## gas-phase abstraction by OH from Ir(N,N'-dimethylacetamidinate)(CO)<sub>2</sub>, giving Ir(CH<sub>3</sub>NC(CH<sub>2</sub>)NCH<sub>3</sub>)(CO)<sub>2</sub> + H<sub>2</sub>O, Me-amd: N,N'-dimethylacetamidinate
transition-state theory with Eckart tunneling on ωB97M-V//ωB97X-D3(BJ) results
remark: not checked against measurements; overstated, as the saddle lies below the reactants
common logarithm of the high-pressure limiting rate coefficient in cm³ molecule⁻¹ s⁻¹ at 100 °C: -11.9
common logarithm of the high-pressure limiting rate coefficient in cm³ molecule⁻¹ s⁻¹ at 200 °C: -12.4
common logarithm of the high-pressure limiting rate coefficient in cm³ molecule⁻¹ s⁻¹ at 300 °C: -12.7
common logarithm of the high-pressure limiting rate coefficient in cm³ molecule⁻¹ s⁻¹ at 400 °C: -12.9

## gas-phase ligand exchange Ru(acac)2(CO)2 + AlH3 → RuH(acac)(CO)2 + AlH2(acac), acac: acetylacetonate
transition-state theory with Eckart tunneling on PW6B95-D3(BJ)//ωB97X-D3(BJ) (ωB97X-V for some structures) results
remark: not checked against measurements; one step's saddle wasn't found in DFT; overstated, as the saddle lies below the reactants
common logarithm of the high-pressure limiting rate coefficient in cm³ molecule⁻¹ s⁻¹ at 100 °C: -9.4
common logarithm of the high-pressure limiting rate coefficient in cm³ molecule⁻¹ s⁻¹ at 200 °C: -9.4
common logarithm of the high-pressure limiting rate coefficient in cm³ molecule⁻¹ s⁻¹ at 300 °C: -9.7
common logarithm of the high-pressure limiting rate coefficient in cm³ molecule⁻¹ s⁻¹ at 400 °C: -10.1

## gas-phase formation of NbCl<sub>3</sub>F<sub>2</sub> and HCl from NbCl<sub>4</sub>F and HF by protonolysis
transition-state theory with Eckart tunneling on ωB97M-V//ωB97X-D3(BJ) results
remark: this method missed its lab check on rates
common logarithm of the high-pressure limiting rate coefficient in cm³ molecule⁻¹ s⁻¹ at 100 °C: -13.2
common logarithm of the high-pressure limiting rate coefficient in cm³ molecule⁻¹ s⁻¹ at 200 °C: -13.1
common logarithm of the high-pressure limiting rate coefficient in cm³ molecule⁻¹ s⁻¹ at 300 °C: -13.0
common logarithm of the high-pressure limiting rate coefficient in cm³ molecule⁻¹ s⁻¹ at 400 °C: -12.9

## gas-phase formation of SiH(NH<sub>2</sub>)<sub>3</sub> and HCl from SiHCl(NH<sub>2</sub>)<sub>2</sub> and NH<sub>3</sub> by protonolysis
transition-state theory with Eckart tunneling on PBE0-D3(BJ)//ωB97X-D3(BJ) results
remark: the same calculation in ωB97M-V missed its lab check on rates
common logarithm of the high-pressure limiting rate coefficient in cm³ molecule⁻¹ s⁻¹ at 100 °C: -17.4
common logarithm of the high-pressure limiting rate coefficient in cm³ molecule⁻¹ s⁻¹ at 200 °C: -16.7
common logarithm of the high-pressure limiting rate coefficient in cm³ molecule⁻¹ s⁻¹ at 300 °C: -16.3
common logarithm of the high-pressure limiting rate coefficient in cm³ molecule⁻¹ s⁻¹ at 400 °C: -16.0